Within PBEsol, O-deficient, N-doped tetragonal Hf$_{0.5}$Zr$_{0.5}$O$_2$ (P42/nmc) with 3.12% N on anion sites and 1.56% compensating vacancies on O sites (relaxed lattice parameters and positions (zero stress), one Hf$_{16}$Zr$_{16}$O$_{61}$N$_2$ SQS, no configurational averaging) (remark: the same calculation in r2SCAN+rVV10 missed its lab check) is found to have a mean static dielectric constant at fixed strain of 51.6, a smallest principal component of the clamped static dielectric tensor of 21.1, an intermediate principal clamped static permittivity ε^S of 60.6 and a largest principal static dielectric constant at fixed strain of 73.2.
Within r2SCAN+rVV10//PBE0-D3(BJ), the gas-phase reaction AlH2(CH3CH(CH3)O) → AlH2 + CH3CH(CH3)O (remark: not checked against measurements) is found to have a ΔH$_{rxn}$ at 298 K of 462.7 kJ/mol.
SiCl$_4$ on β-Si$_3$N$_4$(0001) with surface coverages of 6.0 NH$_2$/nm² and 6.0 NH/nm² (not dissociated, surface concentration 0.67E14 cm-2) was studied in RPBE-D3//r2SCAN+rVV10 (remark: not checked against measurements), where its adsorption energy (negative if bound) equals -0.33 eV.
Within a collision-limit estimate on PBE0-D3(BJ), the gas-phase reaction ZrCp2Br2 → ZrCp2Br + Br (remark: not checked against measurements) is found to have an upper limit of log10 k∞ (k∞ in s⁻¹) at 200 °C of -22.0, an upper limit of log10 k∞ (k∞ in s⁻¹) at 300 °C of -15.1 and an upper limit of log10 k∞ (k∞ in s⁻¹) at 400 °C of -10.4.
Within r2SCAN, polar o-HfO$_2$ with 9.38% of the cations replaced by Co and 4.69% of the O sites left vacant as compensation (relaxed lattice parameters and positions (zero stress), one Hf$_{29}$Co$_3$O$_{61}$ SQS, no configurational averaging) (remark: not checked against measurements) is found to have a direction-averaged optical permittivity of 4.68.
Within rev-vdW-DF2, CH$_3$C(N)CH$_2$O* → CH$_3$C(CH$_2$)N* + O* on Cu(111) (remark: this method missed its lab check) is found to have a transition-state energy relative to the adsorbed reactant of 1.14 eV.
the prereaction complex for HfI$_4$(g) + SiF(OSiH$_3$)$_3$(g) → HfFI$_3$(g) + SiI(OSiH$_3$)$_3$(g) (singlet; second reactant: a molecular model of a fluoride; surface modeled: silica) was studied in PBE0-D3(BJ)//ωB97X-D3(BJ) (remark: not checked against measurements), where its H − H(separated reactants) at 298 K equals -35.4 kJ/mol.
an isolated pair of neutral Hf and W atoms (lowest electronic state found, relative to the separate atoms) was studied in scalar-relativistic Hartree-Fock (remark: not checked against measurements; lacks spin-orbit coupling, which matters here), where its interaction energy at a separation of 1.1 Å equals 159.5 eV, its interaction energy at a separation of 1.2 Å equals 98.67 eV, its interaction energy at a separation of 1.3 Å equals 61.65 eV, its interaction energy at a separation of 1.4 Å equals 38.82 eV, its interaction energy at a separation of 1.5 Å equals 24.64 eV and its interaction energy at a separation of 1.6 Å equals 15.68 eV.
Within scalar-relativistic r2SCAN, an isolated pair of neutral F and Ba atoms (lowest electronic state found, spin-unrestricted) is found to have an expectation value of the total spin-squared operator S² at r = 0.2 Å of 0.75, an expectation value of the total spin-squared operator S² at r = 0.25 Å of 0.75, an expectation value of the total spin-squared operator S² at r = 0.3 Å of 0.75, an expectation value of the total spin-squared operator S² at r = 0.35 Å of 3.75, an expectation value of the total spin-squared operator S² at r = 0.4 Å of 3.75 and an expectation value of the total spin-squared operator S² at r = 0.45 Å of 3.76.
Within CCSD(T)//ωB97X-D3(BJ), gaseous IrCl3 (name: iridium trichloride) (remark: not checked against measurements; a ground state's spin is unsure) is found to have an IE_ad of 9.43 eV, an adiabatic electron affinity E$_{ea}$ of 3.46 eV and an E(neutral) − E(anion) at the anion's equilibrium geometry of 3.61 eV.
A C atom (bonded to 3 H and Al, and to Ir of the surface) of intact adsorbed AlMeCl2 on bare Ir(111) surface (adsorbate coverage of 0.98 per nm²) was studied in r2SCAN+rVV10, where its minimum C–H bond length equals 1.09 Å, its distance from C to its farthest bonded H neighbor equals 1.11 Å, its d(C–Al) equals 2.27 Å, its C(adsorbate)-Ir(surface) bond distance equals 2.18 Å and its height h above the top non-H atom of the adsorbate-free slab equals 2.3 Å.
A surface Al atom (bonded to 5 O, and to S of the adsorbate; 0.8 Å below the adsorbate-free surface's top heavy atom) beside the adsorbed product of the step OH* + EtSH → SEt* + H2O on hydroxylated α-Al2O3(0001), with 15.3 bridging OH per nm² (coverage 0.73 per nm²) was studied in r2SCAN on r2SCAN+rVV10 geometries (remark: the product may have lower forms), where its ground-state q$_{Bader}$(Al) equals 2.47 e and its q$_{Bader}$(Al) with the core hole (hole charge included) equals 2.76 e.
An O atom (bonded to 1 In and 2 Ga; 2.78 Å from the defect) at interstitial H (charge -1; as a hydroxyl; nearest metals Ga at 2.3 Å, In at 2.5 Å, In at 2.8 Å, In at 3.1 Å and In at 3.4 Å) in amorphous In-Ga oxide (In:Ga = 1:1) was studied in r2SCAN (remark: such values missed their lab check; a learned potential made the glass; metals trap two of the electrons, and in HSE06 such forms are almost never as stable as charge +1; includes a lasting rearrangement of the glass), where its ¹⁷O quadrupole coupling constant (C_Q) equals 4.77 MHz and its quadrupole asymmetry parameter η equals 0.25.
RuCp2 adsorbed on a free monolayer of MoS2, with one top S in 16 missing (not dissociated, surface concentration 0.72E14 cm-2) was studied in RPBE-D3//r2SCAN+rVV10 (remark: not checked against measurements; the gap nearly closes, so it's sensitive to the cell and method), where its adsorption energy (negative if bound) equals -0.63 eV.
Within r2SCAN+rVV10, the reaction Si-H + CH3OH → Si-OCH3 + H2 of one molecule with one Si-H bond in amorphous Si$_{36}$N$_{22}$C$_{28}$H$_{54}$ (SiCN:H, [H] = 39 at.%) (at one 1.49 Å bond picked for a low product, with the attacked Si bonded to 1 H, 1 N and 2 C, and the leaving H to 1 Si) (remark: not checked against measurements; the glass is a bond-switching model) is found to have a pre-reactive complex energy relative to the separated reactants (free molecule and empty glass) of -0.59 eV.
Ti_Mo in a-MoN (sample mean, one value per site) was studied in RPBE on r2SCAN geometries (remark: not checked against measurements; a learned potential made the glass; only 2 sites gave a value; sites were chosen for an easy hop of the host's atom), where its E$_b$(solute–V_Mo), neighbouring pair, positive for attraction equals 0.12 eV and its activation energy offset from molybdenum self-diffusion by vacancy hopping (migration energy difference minus vacancy binding energy) equals -0.53 eV.
polar orthorhombic (Pca21) ZrO2 with Sr on 3.12% of the cation sites and compensating vacancies on 1.56% of the O sites ((001) film at -1% biaxial strain, one quasi-random Zr31SrO63 cell, single domain, axis 1 the long one and 3 along the polarization as counted from fluorite) was studied in r2SCAN+rVV10 (remark: not checked against measurements), where its piezoelectric stress coefficient e$_{33}$ equals -1.33 C/m2, its piezoelectric stress coefficient e$_{31}$ equals -1.07 C/m2, its piezoelectric stress coefficient e$_{32}$ equals -2.00 C/m2, its piezoelectric stress coefficient e$_{15}$ equals -0.14 C/m2 and its piezoelectric stress coefficient e$_{24}$ equals 0.70 C/m2.
Iron substituting for boron (Fe$_{B}$) in cubic boron arsenide in F$\bar{4}$3m (1E20 defects/cc, defect charge +1, free-carrier scattering off) was studied in HSE06 (partly with r2SCAN force constants) + T-matrix and Boltzmann transport (remark: the same calculation in r2SCAN missed its lab check on dopants that give free carriers; from a small supercell, whose images affect the defect strongly), where its mode-averaged phonon-defect scattering rate at ν = 1.5 THz equals 0.33 ns⁻¹, its mode-averaged phonon-defect scattering rate at ν = 2 THz equals 1.2 ns⁻¹, its mode-averaged phonon-defect scattering rate at ν = 3 THz equals 23 ns⁻¹, its mode-averaged phonon-defect scattering rate at ν = 4 THz equals 120 ns⁻¹, its mode-averaged phonon-defect scattering rate at ν = 6 THz equals 63 ns⁻¹ and its mode-averaged phonon-defect scattering rate at ν = 8 THz equals 33 ns⁻¹.
Within r2SCAN+rVV10, the reaction Hf(NMe2)4 → Hf(NMe2)3* + NMe2* (Hf(NMe2)4 = tetrakis(dimethylamido)hafnium) on bare Pt(111) (1.07 nm² cell) (remark: crowded by its periodic images; its electronic state is in doubt) is found to have a Hf–N separation at the saddle point for the bond that breaks of 3.07 Å and a lower bound for the imaginary normal-mode frequency of the first-order saddle point of 30 cm-1.
a Pca2_1 Hf$_{0.5}$Zr$_{0.5}$O$_2$(111) ferroelectric capacitor with V-terminated VN(111) electrodes under short-circuit boundary conditions (6 cation planes thick, ordered alloy, rock-salt VN strained to fit the film, abrupt single-domain model, polarization counted from cubic fluorite, planes counted from the interface that the polarization points away from) was studied in r2SCAN+rVV10 (remark: not checked against measurements; the electrode is strained by up to 6.9%; an electrode reconstructed), where its out-of-plane polar cation–anion displacement in cation layer 1 equals 0.22 Å, its out-of-plane polar cation–anion displacement in cation layer 2 equals 0.17 Å, its out-of-plane polar cation–anion displacement in cation layer 3 equals 0.17 Å, its out-of-plane polar cation–anion displacement in cation layer 4 equals 0.17 Å, its out-of-plane polar cation–anion displacement in cation layer 5 equals 0.17 Å and its out-of-plane polar cation–anion displacement in cation layer 6 equals -0.05 Å.
Within rev-vdW-DF2//r2SCAN+rVV10, the reaction Ru(chd)(CO)3 → C9H7O3Ru* + H* (by C-H scission; Ru(chd)(CO)3 = tricarbonyl(1,3-cyclohexadiene)ruthenium) at a full inhibitor layer of 3-hexyne (bound by hexyne → C6H9* + ½ H2; 3.2 per nm²) on pristine Ru(0001) (slab cell with a surface area of 1.57 nm²) (remark: not checked against measurements; an unconfirmed saddle; the inhibitors move aside, over an unknown barrier) is found to have a saddle-point energy relative to the isolated reactants of 1.69 eV, an activation barrier from the adsorbed state of 2.10 eV and a ΔE$_{TS}$, inhibited minus uninhibited surface, each at its best site of 4.10 eV.
Within ωB97X-D3(BJ), the transition state for the gas-phase silylation reaction Co(CH$_2$CHCH$_2$)(CO)$_3$ + SiH$_2$Cl$_2$ → Co(SiHCl$_2$)(CO)$_3$ + CH$_3$CHCH$_2$ (via the spin-singlet route) is found to have a H-C distance (forming bond) of 1.60 Å and a Mayer bond index for the forming H-C bond of 0.27.
gaseous MoMeF3⁻ (quartet, anion of: trifluoro(methyl)molybdenum) was studied in ωB97X-D3(BJ), where its zero-point energy equals 1.075 eV, its smallest harmonic wavenumber equals 32 cm-1 and its highest normal-mode frequency (harmonic) equals 3093 cm-1.
Within r2SCAN with a full core hole, an O atom (neighbours Ga at 1.81 Å (which has 4 O), Ga at 1.87 Å (4 O), In at 2.23 Å (6 O)) in amorphous InGaZnO4 of low density (5.24 g/cm³) (defect-free, quenched sample 3, 1 eV broadening, energy scale calibrated to ZnO's measured peak) (remark: not checked against measurements; a learned potential made the glass) is found to have a cross section at the 1st of 2 maxima in the O K-edge NEXAFS spectrum of 1.14 Mb and an absolute height of the 2nd of 2 peaks in the oxygen K-edge absorption spectrum of 0.39 Mb.
Within r2SCAN, a Zn atom (bonded to 4 O at 1.94 to 1.99 Å) in amorphous In-Ga-Zn oxide (In:Ga:Zn = 1:3:6) (defect-free, quenched sample 1) (remark: such values missed their lab check; a learned potential made the glass; the sign means little, as η is near 1) is found to have a C_Q (e²qQ/h) of ⁶⁷Zn of -14.4 MHz and a quadrupole asymmetry parameter η of 0.97.
the gas-phase dissociative ionization e⁻ + Rh(C4H6) → Rh⁺ + 1,3-C4H6 + 2 e⁻ (ligand: butadiene) was studied in ωB97M-V//ωB97X-D3(BJ) (remark: not checked against measurements; unsure, as CCSD(T) disagrees; an atom's spin-orbit lowering may be too small), where its thermochemical threshold at 0 K equals 9.20 eV.
A C atom (bonded to O and 2 C, and to O of the surface) of intact adsorbed acetylacetone (enol) on hydroxylated monoclinic HfO2(-111), with 2.3 terminal OH and 2.3 bridging OH per nm² (coverage 0.76 per nm²) was studied in PBEsol ΔSCF on r2SCAN+rVV10 geometries (remark: not checked against measurements; at best metastable, as a reacted form is lower; a bond of the surface opens), where its shift in carbon 1s binding energy from that of carbon bonded to O and 2 C in gaseous acetylacetone at heavy-atom distances of 1.31, 1.38 and 1.49 Å equals -0.05 eV.
[ZnF(OH)(H$_2$O)$_3$] in aqueous solution (trigonal bipyramidal, S = 0) was studied in ωB97M-V/SMD//B3LYP-D4 with no outer waters, where its highest occupied molecular orbital (HOMO) energy equals -10.137 eV, its LUMO level (possibly a diffuse orbital) equals 0.623 eV, its implicit-solvent free energy of solvation equals -208.3 kJ/mol and its electric dipole moment (μ) equals 12.60 D.
layer-ordered wurtzite AlN with Sc on 33.3% of cation sites, all in every second (0001) cation layer (lowest unconstrained ferroelectric switching pathway identified for 48 f.u., Al$_{32}$Sc$_{16}$N$_{48}$ supercell, zero external stress) was studied in LDA (remark: not checked against measurements), where its polarisation switching barrier equals 74.1 meV per formula unit.
an unsupported MgO(210) film (NaCl structure, Fm-3m, 5 cation layers) (bare surfaces) was studied in r2SCAN+rVV10 (remark: this method missed its lab check), where its interlayer relaxation between cation layers 1 and 2 relative to the bulk (numbered from the surface, averaged over both faces) equals -3.8 % and its interlayer relaxation between cation layers 2 and 3 relative to the bulk (numbered from the surface, averaged over both faces) equals -4.5 %.
A surface W atom (bonded to H and 10 W, and to C of the adsorbate; level with the adsorbate-free surface's top heavy atom) beside reacted Ta(NMe2)5 (split into C8H24N4Ta (on W) and C2H6N (on W)) on bare W(110) surface (adsorbate coverage of 0.88 per nm²) was studied in r2SCAN ΔSCF on r2SCAN+rVV10 geometries (remark: its lab check passed, but had no case like this; other products may be lower), where its W 4f7/2 binding energy (referenced to the Fermi level, calibrated to one measured line) equals 31.17 eV, its tungsten 4f7/2 core-electron binding energy shift (ΔCEBE) from the same level in the substrate equals -0.22 eV, its initial-state component of the W 4f7/2 binding energy shift with respect to the substrate line equals -0.07 eV and its W 4f7/2 final-state shift vs. the substrate line equals -0.15 eV.
Within RPBE, a monovacancy on the (211) surface of bcc molybdenum (larger supercell (165 sites), unreconstructed surface) (remark: the same calculation in r2SCAN missed its lab check on pure metals' adatoms) is found to have an energy barrier to migration parallel to [$\bar{1}$11] of 0.99 eV and a migration barrier perpendicular to [$\bar{1}$11] of 1.77 eV.